Computed values

Crystal; Symmetry; Case; Method; Remark; Surface energy σ [J/m²]
(100)-oriented NiAs-type IrSn surface; -; 10.0 Å thick film; HSE06; doubtful: it includes the strain energy of another functional's geometry; 1.63
(11-20)-oriented ordered Hg₀.₅Zn₀.₅S₀.₇₅Te₀.₂₅ surface; P3m1, no. 156; 10.1 Å thick film; PBEsol; -; 0.10